Computed values

Within r2SCAN-D4/SMD//B3LYP-D4, the aqueous cleavage of the Ge-Ge bond of Ge(SiH3)2(OH)-GeH3 (a cluster model of SiGe) by OH⁻ (3 further explicit waters, etchant at 1 mol/L, associative path) (remark: this method missed its lab check; ωB97M-V's barriers for Ge and SiGe are far above those from measured etch rates) is found to have a Gibbs energy barrier at 25 °C (largest rise from the reactants or any minimum reached first) of 69.2 kJ/mol and a log10 of the Eyring rate per bond in s⁻¹ (25 °C, 1 mol/L of etchant) of 0.7.
The reaction O-H* + Si3H8 → O-SiH2(SiH3)* + SiH4 (first ligand exchange) on hydroxylated monoclinic HfO2(-111), with 2.3 terminal OH and 2.3 bridging OH per nm² (1.31 nm² cell) was studied in r2SCAN+rVV10, where its length of the new Si-O bond in the product equals 1.61 Å.
A Hf atom (bonded to 5 O at 1.95 to 2.43 Å; 4.1 Å from the defect's centre; 2.7 Å into the monoclinic HfO2(001) from the electrode's outer plane) at a Ti vacancy (in the electrode's outer plane) in a stack of monoclinic HfO2(001) between Ti3AlC(001) electrodes was studied in r2SCAN ΔSCF (remark: atoms' shifts narrowly missed their lab check; one small model of the interface; atoms move off their sites; the stack's own moments are left out; without the defect, a final state screened by an electron from the metal, up to 1 eV under the poorly screened one; a final state screened by an electron from the metal, up to 1 eV under the poorly screened one; the frozen core made Hf's shifts 21% too large in test molecules), where its core-level Hf 4f binding-energy shift (relative to the same atom without the defect) equals 0.01 eV.
Within harmonic transition-state theory on r2SCAN+rVV10//rev-vdW-DF2, the reaction MoCl4* → MoCl3* + Cl* on Mo(110) precovered with 10.7 NH per nm² (1.12 nm² cell) (remark: the same calculation in rev-vdW-DF2 missed its lab check on clean surfaces' barriers; may be too fast, as any rise to the separated fragments isn't counted) is found to have a log10 of the reaction probability per collision from the gas (300 °C, if the layer doesn't block it) of 0.0.
A Zn atom (bonded to 4 O; 3.59 Å from the defect) at interstitial H (charge +1; as a hydroxyl; nearest metals Ga at 2.4 Å, Zn at 2.6 Å, Ga at 2.7 Å, Ga at 2.9 Å and Zn at 3.0 Å) in In-Ga-Zn oxide (amorphous, 1:3:2 metal atomic ratio) was studied in r²SCAN (remark: such values missed their lab check; a learned potential made the glass), where its quadrupole coupling C_Q of ⁶⁷Zn equals -23.1 MHz and its field-gradient asymmetry η equals 0.29.
The (Ga_Zr–N_O) defect complex in monoclinic zirconia (P2_1/c) (charge -1, spin 1/2, on the O site with 3 Zr at a mean 2.09 Å, about C1 symmetry, nucleus: O with 4 Zr at 2.13 to 2.30 Å, 3.06 Å from the atom with the most spin) was studied in r2SCAN on HSE06 geometries (remark: this charge is never the stable one), where its quadrupole coupling eQVzz/h of ¹⁷O equals -0.74 MHz and its net spin on the atom (in its Voronoi cell) equals 0.013 electrons.
Within HSE06 on r2SCAN geometries, an O atom (bonded to 3 In and 1 Zn; 3.49 Å from the defect) at interstitial H (charge +1; as a hydroxyl; nearest metals Zn at 2.4 Å, Zn at 2.6 Å, In at 2.7 Å, In at 2.9 Å and In at 2.9 Å) in amorphous In-Zn oxide (In:Zn = 2:1) (remark: such values missed their lab check; a learned potential made the glass) is found to have a quadrupole coupling C_Q of ¹⁷O of 1.39 MHz.
the reaction IrCp(CO)2* → Ir(CO)2* + (Cp)* on Ir(100) was studied in harmonic transition-state theory on r2SCAN+rVV10//rev-vdW-DF2 (remark: the same calculation in rev-vdW-DF2 missed its lab check on barriers; it probably has a faster way to split), where its log10 of the backward rate constant in s⁻¹ (300 °C, per site at unit coverages) equals -0.6 and its log10 of the reaction probability per collision from the gas (300 °C) equals 0.0.
Within RPBE, SiO2 (P42/mnm) (rutile-type structure, in tension along [110], other stresses relaxed) (remark: past the first instability in r2SCAN) is found to have a true tensile stress (at 17.5% tensile strain) of 23.5 GPa.
Within r2SCAN molecular dynamics, a recoiling N atom in Si2N2O (sinoite structure, axes c < b < a, bonded to 3 Si, 200-atom cell at 0 K, kicked about 3° off [-100], 76° from pointing at a bonded neighbour, on a line that passes 0.2 Å from the N atom 3.9 Å ahead, one trajectory after a recoil of 18.8 eV) is found to have a potential energy over the perfect crystal's (at 2.8 fs) of 1.43 eV, a potential energy over the perfect crystal's (at 3.5 fs) of 2.06 eV, a potential energy over the perfect crystal's (at 5.65 fs) of 4.26 eV, a potential energy over the perfect crystal's (at 7.92 fs) of 6.94 eV, a potential energy over the perfect crystal's (at 12.22 fs) of 11.33 eV and a potential energy over the perfect crystal's (at 17.85 fs) of 12.57 eV.
HNMe2 adsorbed on chlorinated α-Al2O3(0001), with 5.1 terminal Cl and 5.1 bridging OH per nm² (coverage 0.73 per nm², intact) was studied in rev-vdW-DF2//r2SCAN+rVV10 (remark: not checked against measurements; distant slab atoms move, so it may depend on the cell's size; at best metastable, as a reacted form is lower in r2SCAN+rVV10), where its adsorption energy (negative if bound) equals -0.98 eV.
a nitrogen dangling bond with two Ga neighbours and one Al neighbour plus an added F atom, near the interface of Si3N4 grown on the polar faces of Al0.25Ga0.75N (1.1 Å into the Al0.25Ga0.75N from interface 2, the N face, (000-1), of Al0.25Ga0.75N against Si3N4) was studied in r²SCAN (remark: one site in one model; a lower structure may be missing; the passivant doesn't stay bonded at the defect; the defect moves or rebonds away from this site; the same calculation in HSE06 missed its lab check), where its transition level above valence band of Al0.25Ga0.75N (0/-1) equals 1.20 eV and its transition level above valence band of Al0.25Ga0.75N (-1/-2) equals 1.50 eV.
The etch step (*GeH)(*Si)2Si(OH) + HBr(g) → (*GeH)(*Si)SiBr(OH) + *SiH (HBr breaking the Si-Si back bond) on Si0.5Ge0.5(100) in which every dimer has its Si capped by OH and its Ge by H, on alternate sides of the row (at a site where one Si atom starts bonded to O at 1.66, Si at 2.35, Si at 2.37, Ge at 2.47 Å, 1.22 nm² cell) was studied in transition-state theory on rev-vdW-DF2//r2SCAN+rVV10 (remark: r2SCAN+rVV10 missed its lab check on barriers; a lower path may exist; one random arrangement of the alloy; other bonds change too), where its log10 of the rate of crossing the barrier in s⁻¹ (from the gas at 1 Torr, per free site, 25 °C) equals -12.1, its log10 of the rate of crossing the barrier in s⁻¹ (from the gas at 1 Torr, per free site, 250 °C) equals -5.7, its log10 of the rate of crossing the barrier in s⁻¹ (from the gas at 1 Torr, per free site, 600 °C) equals -2.2, its log10 of the rate constant of crossing the barrier in s⁻¹ (from the adsorbed state, 25 °C) equals -8.6, its log10 of the rate constant of crossing the barrier in s⁻¹ (from the adsorbed state, 250 °C) equals 0.5 and its log10 of the rate constant of crossing the barrier in s⁻¹ (from the adsorbed state, 600 °C) equals 5.4.
trimolybdenum silicide (Pm-3n) was studied in PBEsol on rescaled r2SCAN geometries (remark: not checked against measurements), where its bulk ballistic conductance per area at 300 K (along [110]) equals 0.771 ×10¹⁵ S/m².
An O atom (bonded to 2 In and 1 Ga; 2.88 Å from the defect) at an O vacancy holding two H (charge 0; as two H on metals; the missing O was bonded to 2 In and 2 Ga; nearest metals Ga at 2.2 Å, Ga at 2.2 Å, In at 2.3 Å, In at 2.8 Å and In at 3.4 Å) in amorphous In-Ga oxide (In:Ga = 1:1) was studied in r²SCAN (remark: such values missed their lab check; a learned potential made the glass), where its quadrupole coupling C_Q of ¹⁷O equals 6.17 MHz and its field-gradient asymmetry η equals 0.17.
Within r2SCAN on r2SCAN+rVV10 geometries, the reaction Al-O + HCl → Al-Cl + H-O of one molecule with one Al-O bond in amorphous Al2SiO5 network (lowest found in a search over such bonds) (remark: the same calculation in r2SCAN+rVV10 missed its lab check on reaction energies; a learned potential made the glass; the search is unsure in glasses with a metal; the attacked bond doesn't fully break) is found to have a reaction energy (from the free gas and the empty glass, negative if favourable) of -0.85 eV.
the gas-phase protolysis Ta((CH3)3CN)(N(CH3)2)3 + (CH3)3CNH2 → Ta((CH3)3CNH)((CH3)3CN)(N(CH3)2)2 + HN(CH3)2 was studied in ωB97M-V//ωB97X-D3(BJ) (remark: this method missed its lab check on transition metals' reaction enthalpies), where its reaction enthalpy at 298 K equals -3.1 kJ/mol, its Gibbs energy of reaction at 100 °C and 1 bar equals -2.0 kJ/mol, its Gibbs energy of reaction at 200 °C and 1 bar equals -1.2 kJ/mol, its Gibbs energy of reaction at 300 °C and 1 bar equals -0.2 kJ/mol and its Gibbs energy of reaction at 400 °C and 1 bar equals 0.8 kJ/mol.
Within optB88-vdW//rev-vdW-DF2, the reaction HI* → H* + I* on Si-terminated tetragonal WSi2(112) precovered with 4.8 Cl per nm² (1.24 nm² cell) (remark: the same calculation in rev-vdW-DF2 missed its lab check on clean surfaces' barriers; any barrier to entering the layer is left out) is found to have an energy of the transition state relative to the gas-phase reactant of 0.16 eV.
the SiH3Cl* → SiH3* + Cl* step on Si-terminated NiSi2(111) at a CH2CHCH2 precoverage of 5.2 nm⁻² (1.15 nm² cell) was studied in harmonic transition-state theory on r2SCAN+rVV10//rev-vdW-DF2 (remark: the same calculation in rev-vdW-DF2 missed its lab check on clean surfaces' barriers; the layer has a lower arrangement that the search missed; the surface itself rearranges; the layer rearranges into a higher form than its reference, and a lower one may exist; the search may have missed a lower arrangement of the layer; only an estimate, as no saddle converged), where its log10 of the reaction probability per collision from the gas (300 °C, if the layer doesn't block it) equals -21.3.
The reaction Si-O + H2S → Si-SH + H-O of one molecule with one Si-O bond in P-doped silica glass (PSG, atomic P/Si = 1/8, Si32P4O74 supercell) (at one 1.61 Å bond picked as typical, with the attacked Si bonded to 4 O, and the leaving O to 2 Si at an angle of 158° to the bond) was studied in transition-state theory on r2SCAN+rVV10 (remark: not checked against measurements; the glass is a bond-switching model; no tunnelling or back reaction), where its log10 of the prefactor in s⁻¹ (including the zero-point term, 25 °C) equals 12.0, its log10 of the rate constant in s⁻¹ (once the molecule is beside the bond, 400 °C) equals -7.4, its log10 of the rate per bond in s⁻¹ (in equilibrium with the gas at 1 bar, 400 °C) equals -13.7, its log10 of the prefactor in s⁻¹ (including the zero-point term, 400 °C) equals 11.8, its log10 of the rate constant in s⁻¹ (once the molecule is beside the bond, 900 °C) equals 0.7 and its log10 of the rate per bond in s⁻¹ (in equilibrium with the gas at 1 bar, 900 °C) equals -5.8.
Within HSE, the (Li_Ga–Zr_Ga) defect complex in β-gallium oxide (charge +1, spin 1, on the Ga site with 4 O at a mean 1.84 Å and the Ga site with 6 O at a mean 2.00 Å, about C1 symmetry, nucleus: Ga with 6 O at 1.92 to 2.09 Å, 2.02 Å from the atom with the most spin) (remark: the isotropic part lacks core polarization) is found to have an isotropic ⁶⁹Ga hyperfine coupling a of -32.0 MHz and an axial ⁶⁹Ga hyperfine coupling b (A∥ = a + 2b) of -0.30 MHz.
Within RPBE-D3//r2SCAN+rVV10, W(NtBu)2(NMe2)2 adsorbed on hydroxylated bixbyite In2O3(111), with 3.4 bridging OH per nm² (coverage 0.56 per nm², intact) (remark: not checked against measurements; a bond of the surface opens) is found to have an adsorption energy (negative if bound) of -1.27 eV.
Within r2SCAN+rVV10, the reaction MeOH → OMe* + H* (dissociative adsorption) on bare Ge(100) showing the p(2×2) buckled-dimer structure (1.28 nm² cell) is found to have a length of the new H-Ge bond in the product of 1.54 Å and a length of the new O-Ge bond in the product of 1.80 Å.
Ni on Ge's site in α-quartz GeO2 (P3121) was studied in r2SCAN with HSE06 band edges (remark: this method missed its lab check on levels), where its zero phonon line (electron capture at charge 0) equals 2.86 eV, its relaxation energy (electron capture at charge 0) equals 0.68 eV, its mean phonon energy (electron capture at charge 0) equals 89 meV, its lower bound on the Huang Rhys factor (electron capture at charge 0) equals 7.6, its classical barrier to nonradiative capture (electron capture at charge 0) equals 1.76 eV and its emission width at 300 K (electron capture at charge 0) equals 0.60 eV.
Within HSE, a Ge_Sb center in ordered AlSb0.5As0.5 (P-4m2) (an ordered alloy, with the pure elements as reservoirs) (remark: not converged with the cell's size; not checked against measurements) is found to have a formation energy with Fermi level at valence band top (charge 0) of 1.29 eV.
the reaction Ru(Me-amd)2(CO)2* → Ru(CH3NC(CH3)NCH2)(Me-amd)(CO)2* + H* on Al-terminated RuAl(100) (Me-amd: N,N'-dimethylacetamidinate) was studied in harmonic transition-state theory on rev-vdW-DF2 (remark: this method missed its lab check on barriers), where its log10 of the reaction probability per collision from the gas (300 °C) equals -2.7.
Within optB88-vdW//rev-vdW-DF2, the reaction CH3OH* → CH3* + OH* on Ru(10-15) precovered with 1.2 dmpd per nm² (1.69 nm² cell, dmpd: 2,4-dimethylpentadienyl) (remark: the same calculation in rev-vdW-DF2 missed its lab check on clean surfaces' barriers; the clean surface was searched harder than the layer; the clean surface's cell may differ in width) is found to have an energy of the transition state less that on the clean surface, both relative to the gas of 0.20 eV.
the gas-phase dissociative electron attachment e⁻ + MoCpBr2 → MoCpBr⁻ + Br was studied in CCSD(T)//ωB97X-D3(BJ) (remark: not checked against measurements), where its thermochemical threshold energy at 0 K equals 2.22 eV.
A C atom (bonded to 3 H and Al, and to W of the surface; one of 3 alike) of intact adsorbed AlMe3 on bare W(110) slab (coverage 0.88 per nm²) was studied in RPBE ΔSCF on r2SCAN+rVV10 geometries (remark: not checked against measurements; at best metastable, as a reacted form is lower), where its core-level C 1s binding-energy shift (relative to C bonded to 3 H and Al in gaseous AlMe3, after adding the adsorbate-free surface's work function) equals -1.32 eV.
Within r2SCAN+rVV10 on r2SCAN geometries, cobalt interstitial in amorphous Ga2O3 (mean over cells' lowest sites) (remark: not checked against measurements; a learned potential made the glass) is found to have a transition level above valence band (+3/+2) of 0.63 eV.
the Ni interstitial defect in hydrogenated amorphous silicon nitride with excess Si (SiN:H, 13 at.% H) (mean over cells' lowest sites) was studied in r²SCAN (remark: not checked against measurements; the glass is a bond-switching model), where its transition level above valence band (+1/0) equals 0.44 eV.
Within PBE0-D3(BJ)/SMD//B3LYP-D4, Zr silicate Zr-O scission by HF2⁻ (Zr(OSiH3)2(OH)-OSiH3 cluster, aqueous phase) (3 further explicit waters, etchant at 1 mol/L, a path on which the metal first binds the new group) (remark: this method missed its lab check; includes the metal's uptake of water; the metal may hold too few waters; forms with a further bridge, which can be much lower, were left out) is found to have a Gibbs energy of the reactant complex relative to the separated reactants (25 °C) of -23.3 kJ/mol, a Gibbs energy of the first transition state relative to the separated reactants (Zr-F forms and Zr-O breaks, 25 °C) of 32.7 kJ/mol, a Gibbs energy of the first intermediate relative to the separated reactants (with the bond whole and a new group other than water on the metal, 25 °C) of -58.0 kJ/mol, a Gibbs energy of the second transition state relative to the separated reactants (Zr-F forms and Zr-O breaks, 25 °C) of -8.8 kJ/mol, a Gibbs energy of the second intermediate relative to the separated reactants (with the bond whole and a new group other than water on the metal, 25 °C) of -81.7 kJ/mol and a Gibbs energy of the third transition state relative to the separated reactants (H transfer, 25 °C) of -49.9 kJ/mol.